1. reaction TaCp(CO)4(g) + 2 SiCl4(g) + 13/2 H2(g) → TaSi2(s) + 5/2 C2H4(g) + 4 CO(g) + 8 HCl(g): CCSD(T) with measured sublimation enthalpies and rev-vdW-DF2's formation energy of the solid reaction enthalpy at 298 K 6.62 eV
2. overall reaction MoBr4(g) + (4/3) (CH3)2NNH2(g) → Mo(s) + (4/3) CH3NCH2(g) + (2/3) N2(g) + 4 HBr(g): CCSD(T) with measured sublimation enthalpies reaction enthalpy at 298 K -0.19 eV
3. reaction Ni(iPr-dad)2(g) + 3 Al(CH3)3(g) → NiAl3(s) + 6 CH3CCH(g) + 3/2 C2H2(g) + 4 HCN(g) + 14 H2(g), iPr-dad: 1,4-diisopropyl-1,4-diazabutadiene: ωB97M-V with measured sublimation enthalpies and rev-vdW-DF2's formation energy of the solid (remark: this method missed its lab check) reaction enthalpy at 298 K 21.87 eV
4. the reaction Ni(iPr-dad)2(g) + 1/2 Si2Cl6(g) + 3/2 H2(g) → NiSi(s) + 4 CH3C(CH2)NH2(g) + 2 C2H2(g) + 3 HCl(g), iPr-dad: 1,4-diisopropyl-1,4-diazabutadiene: ωB97M(2) with measured sublimation enthalpies and rev-vdW-DF2's formation energy of the solid (remark: the same calculation in ωB97M-V missed its lab check) reaction enthalpy at 298 K 6.63 eV
5. reaction Ir(acac)(CO)2(g) + 4 Al(CH3)3(g) → IrAl3(s) + AlH2(acac)(g) + 4 C2H2(g) + 2 CO(g) + 5 H2(g) + 4 CH4(g), acac: acetylacetonate: CCSD(T) with measured sublimation enthalpies and rev-vdW-DF2's formation energy of the solid reaction enthalpy at 298 K 5.73 eV
6. the reaction Rh(hfac)(CO)2(g) + 1/2 BH3(g) → Rh(s) + 1/2 BH2OC(CF3)(CHC(CF3)(O))(g) + 1/2 Hhfac(g) + 2 CO(g), Hhfac: hexafluoroacetylacetone (enol), hfac: hexafluoroacetylacetonate: ωB97M-V with measured sublimation enthalpies (remark: this method missed its lab check) reaction enthalpy at 298 K -0.66 eV
7. reaction Mo(N(CH3)2)4(g) + Si2H6(g) → MoSi2(s) + 4 CH3NCH2(g) + 5 H2(g): ωB97M-V with measured sublimation enthalpies and rev-vdW-DF2's formation energy of the solid (remark: this method missed its lab check) reaction enthalpy at 298 K -0.02 eV
8. reaction Al(CH3CH(CH2)CH3)3(g) + Ni(EtCp)2(g) → NiAl(s) + 2 cyclo[C(CHCH3)CHCHCHCH](g) + 3 CH3C(CH2)CH3(g) + 5/2 H2(g): ωB97M-V with measured sublimation enthalpies and rev-vdW-DF2's formation energy of the solid (remark: this method missed its lab check) reaction enthalpy at 298 K 2.34 eV